DFT results

[DFT-r2SCAN] ScHfFeRu (space group F-43m): average QTAIM atomic volume of Sc = 10.0 Å3, average QTAIM atomic volume of Hf = 14.0 Å3, average QTAIM atomic volume of Fe = 17.1 Å3, average QTAIM atomic volume of Ru = 22.9 Å3
[DFT-r2SCAN] Zn2PtSrGe (space group #44): average QTAIM atomic volume of Sr = 18.4 Å3, average QTAIM atomic volume of Pt = 25.5 Å3, average QTAIM atomic volume of Zn = 16.8 Å3, average QTAIM atomic volume of Ge = 21.2 Å3
[DFT-r2SCAN] In6Cu6Sc (space group #71): average QTAIM atomic volume of Sc = 12.9 Å3, average QTAIM atomic volume of Cu = 14.3 Å3, average QTAIM atomic volume of In = 20.4 Å3
[r2SCAN+rVV10] PtN2Se2 (space group #12): average QTAIM atomic volume of Pt = 17.6 Å3, average QTAIM atomic volume of N = 18.6 Å3, average QTAIM atomic volume of Se = 27.2 Å3
[DFT-r2SCAN] Cr5V3Ti4 (space group #38): average QTAIM atomic volume of Ti = 11.0 Å3, average QTAIM atomic volume of V = 14.2 Å3, average QTAIM atomic volume of Cr = 15.9 Å3
[DFT-r2SCAN] AlSc3O (space group #65): average QTAIM atomic volume of Sc = 13.3 Å3, average QTAIM atomic volume of Al = 33.2 Å3, average QTAIM atomic volume of O = 11.8 Å3
[r2SCAN+rVV10] CrSbS4 (space group #12): average QTAIM atomic volume of Cr = 9.6 Å3, average QTAIM atomic volume of Sb = 14.7 Å3, average QTAIM atomic volume of S = 25.5 Å3
[r2SCAN+rVV10] AlGa2Sb3 (space group #119): average QTAIM atomic volume of Ga = 20.6 Å3, average QTAIM atomic volume of Al = 10.1 Å3, average QTAIM atomic volume of Sb = 40.3 Å3
[r2SCAN+rVV10] MoHS (space group #11): average QTAIM atomic volume of Mo = 13.3 Å3, average QTAIM atomic volume of H = 6.6 Å3, average QTAIM atomic volume of S = 23.3 Å3
[r2SCAN+rVV10] C7H7BO3 (space group #15): average QTAIM atomic volume of C = 10.5 Å3, average QTAIM atomic volume of H = 4.9 Å3, average QTAIM atomic volume of B = 2.0 Å3, average QTAIM atomic volume of O = 18.7 Å3
[DFT-r2SCAN] TiNb3S6 (space group P6322): average QTAIM atomic volume of Ti = 10.0 Å3, average QTAIM atomic volume of Nb = 13.3 Å3, average QTAIM atomic volume of S = 22.0 Å3
[DFT-r2SCAN] IrNi2Ca2 (space group #15): average QTAIM atomic volume of Ca = 13.8 Å3, average QTAIM atomic volume of Ni = 19.0 Å3, average QTAIM atomic volume of Ir = 28.8 Å3
[DFT-r2SCAN] GaAuMg2 (space group #11): average QTAIM atomic volume of Mg = 6.6 Å3, average QTAIM atomic volume of Au = 34.5 Å3, average QTAIM atomic volume of Ga = 26.4 Å3
[DFT-r2SCAN] ZnRh5 (space group #65): average QTAIM atomic volume of Rh = 14.4 Å3, average QTAIM atomic volume of Zn = 10.3 Å3
[DFT-r2SCAN] κ-Al2O3: average QTAIM atomic volume of Al = 3.3 Å3, average QTAIM atomic volume of O = 12.8 Å3
[DFT-r2SCAN] In2(CN2)3 (space group R-3c): average QTAIM atomic volume of In = 12.6 Å3, average QTAIM atomic volume of C = 6.8 Å3, average QTAIM atomic volume of N = 17.5 Å3
[r2SCAN+rVV10] IrF5 (space group #15): average QTAIM atomic volume of Ir = 10.9 Å3, average QTAIM atomic volume of F = 12.9 Å3
[DFT-r2SCAN] NdNi2Sb2 (space group I4/mmm): average QTAIM atomic volume of Nd = 21.2 Å3, average QTAIM atomic volume of Ni = 14.8 Å3, average QTAIM atomic volume of Sb = 24.8 Å3
[r2SCAN+U+rVV10] VKSbI6 (space group #149): average QTAIM atomic volume of K = 22.5 Å3, average QTAIM atomic volume of V = 13.5 Å3, average QTAIM atomic volume of Sb = 23.2 Å3, average QTAIM atomic volume of I = 50.6 Å3
[DFT-r2SCAN] Ca2Au3Sb (space group Fmmm): average QTAIM atomic volume of Ca = 14.2 Å3, average QTAIM atomic volume of Au = 28.5 Å3, average QTAIM atomic volume of Sb = 31.3 Å3
[r2SCAN+rVV10] C9H3N3 (space group #4): average QTAIM atomic volume of C = 10.1 Å3, average QTAIM atomic volume of H = 5.3 Å3, average QTAIM atomic volume of N = 23.4 Å3
[DFT-r2SCAN] EuDyCuS3 (space group Pnma): average QTAIM atomic volume of Eu = 19.8 Å3, average QTAIM atomic volume of Dy = 15.2 Å3, average QTAIM atomic volume of Cu = 12.9 Å3, average QTAIM atomic volume of S = 26.5 Å3
[DFT-r2SCAN] AlPd5Y3 (space group #74): average QTAIM atomic volume of Y = 15.2 Å3, average QTAIM atomic volume of Pd = 24.1 Å3, average QTAIM atomic volume of Al = 7.6 Å3
[r2SCAN+rVV10] BePH (space group #12): average QTAIM atomic volume of Be = 2.2 Å3, average QTAIM atomic volume of P = 26.6 Å3, average QTAIM atomic volume of H = 9.3 Å3